the learned potential PET-MAD, at its own relaxed structure and not DFT's predicts that Ba3H8Na2 [I4/mmm, no. 139] has a volume in a learned potential, at its own relaxed structure of 17.51 Å³ per atom, a formation energy in a learned potential, at its own relaxed structures of -0.480 eV per atom and an energy above rivals in a learned potential, at its own relaxed structures of 61 meV per atom.
PBE gives the (0001) surface plane of Au10Ba5Cs2Sn2 [R-3m, no. 166] a surface energy of 0.04 J/m2.
HSE (25% exact exchange in Si, 33% in Ge) defect energies in mass action gives Ga-doped Ge (10^20.08 cm⁻³) grown at 825 °C (remark: an upper limit) a log10 of the compensating charge per cm³ of 12.
r2SCAN, of the electrons alone gives double perovskite strontium aluminum tantalate [Fm-3m, no. 225] a refractive index of 2.004 and a birefringence of 0.000.
ΔSCF with r2SCAN (spin-purified singlet) predicts that the eight-atom substitutional C defect in hexagonal BN occupying (-1,0), (-1,1), (0,0), (0,1) on the B sublattice and (-1,-1), (-1,0), (0,-1), (0,0) on the N sublattice has a zero-phonon line of 1.867 eV.
RPBE gives the (100) surface plane of GeNiSb [P21/c, no. 14] an adsorption energy of H by RPBE of 0.09 eV, an adsorption energy of CO by RPBE of -0.80 eV and an adsorption energy of H less that of CO by RPBE of 0.90 eV.
r²SCAN gives HfSiTh [I4/mmm, no. 139] a formation energy of -0.57 eV/atom.
r2SCAN+rVV10 predicts that BrClCr [Cm, no. 8] has a density of 3.79 g/cm³, an energy above competing phases of 7 meV/atom and a cohesive energy of 3.39 eV/atom.
Our DFT code (PBE-D4) gives ATO-structured SiGeO4 (number of CF2 bridges = 12) a stiffness under even strain of 36.9 GPa, a static permittivity of 4.53 and a density of 2.80 g/cm³.
r²SCAN gives BaF6Zn2 [P-31m, no. 162] a density of 4.57 g/cm³, an energy above competing phases of 24 meV/atom and a cohesive energy of 4.26 eV/atom.
r2SCAN+rVV10 predicts that NiO4Pt [P2/c, no. 13] has a formation energy of -0.74 eV/atom.
PBE gives BBaN2Na [Cmcm, no. 63] a magnetic moment of 0.00 μB/atom.
r2SCAN+rVV10 gives Al2Cu2S3Se [C2, no. 5] a volume of 18.9 Å³/atom.
r2SCAN+rVV10 gives ScOF [Pbca] an energy above competing phases of -21 meV/atom.
r2SCAN+rVV10 predicts that B20 GeRu [P213, no. 198] has a volume of 14.2 Å³/atom.
Our DFT code (r2SCAN) gives 4H-SiC, doped with 10^20.1 cm⁻³ Al and 10^19.6 cm⁻³ Sn, grown at 2000 °C with anion share 0 (remark: in holes, at the solubility limit) a log10 of the doping limit per cm³ of 20.00.
RPBE predicts that the (0001) surface plane of CuSiTh [P63/mmc, no. 194] has an adsorption energy of C by RPBE of 0.74 eV.
PBEsol gives GaAs grown cation-first on Ga3InAs4 that is strained by +0.3% a size of the barrier's strain of 2.19 %.
r2SCAN+rVV10, against HSE06's band edges predicts that a H interstitial (H_i) in P2Se6Sr2 [P21/c, no. 14] has a defect's deepest level, from the nearer band edge of 1.58 eV, a defect's donor level, below the conduction-band bottom of 1.59 eV and an interstitial hydrogen's acceptor level above the valence-band top of 1.58 eV.
HSE06 predicts that HfGeO4 [I41/a] has a calculated least direct gap of 6.40 eV.
r2SCAN+rVV10 predicts that ditellurium iodide (Te2I) [P4/nmm, no. 129] has a formation energy of -0.01 eV/atom.
r2SCAN+rVV10 predicts that the (103) surface plane of Ce2MoN3 [Immm, no. 71] has a surface energy of 1.91 J/m2.
VASP (PBE+U) predicts that Ag(100)|MgO|NiO|MnO has a work function of 2.97 eV, an ordering energy of 48.9 meV and a work of separation of 0.378 J/m².
r²SCAN gives C3OTh4 [Pm-3m, no. 221] a volume of 18.6 Å³/atom.
derived from our DFT code (HSE06), and from the study of doping limits (r2SCAN+rVV10, against HSE06's band edges) predicts that Rb2PdI4 [P4/mmm] has a span between the two doping limits of 1.03 eV.
B3LYP-D3(BJ) gives bis(dimethylamino)silane at 100 °C a saddle energy on oxide of 0.18 eV and a reaction energy on oxide of -0.69 eV.
r²SCAN gives HfO2: polar orthorhombic HfO2 with 1 N and 3 H added, and 1 O removed, in charge state −1, structure dd8f58 an energy from the start of -0.32 eV.
r²SCAN gives AcPdAs [P63/mmc] a volume of 24.2 Å³/atom.
r2SCAN+rVV10 predicts that thallium calcium bromide (TlCaBr3) [Cmcm, no. 63] has a formation energy of -1.78 eV/atom.
PET-OMat, on slabs that it relaxed and DFT didn't gives thallium hexafluoroantimonate (TlSbF6) [R-3, no. 148] a mean surface energy of the equilibrium shape, from slabs that a learned potential alone relaxed of 0.08 J/m², a share of the equilibrium shape on its main form of face, from slabs that a learned potential alone relaxed of 67 %, a flatness of the equilibrium shape, from slabs that a learned potential alone relaxed of 1, an elongation of the equilibrium shape, from slabs that a learned potential alone relaxed of 1.52 and a sphericity of the equilibrium shape, from slabs that a learned potential alone relaxed of 0.88.
VASP (PBE, initial state) gives the oxygen-bridged dimer of Si (left) and Si(O) (right), each capped with fluorine, subjected to +1% strain a O 1s shift of -0.26 eV and a Si 2p shift of the right atom of 0.99 eV.
Our DFT code (r2SCAN) predicts that the 4H polytype of SiC containing 10^18.9 Al dopant atoms/cm³ after 2200 °C growth in a 10^−1 bar hydrogen ambient with anion share 1 followed by annealing at 1200 °C (remark: hydrogen from H2 or its compound with the anion, whichever gives it the lower chemical potential) has a log10 of the holes per cm³ of 18.16, a log10 of the solubility per cm³ of 20.65 and a supersaturation of -1.51 eV.